HfCaTl2O6 in R3
functional: DFT-r2SCAN
computed Eg: 1.53 eV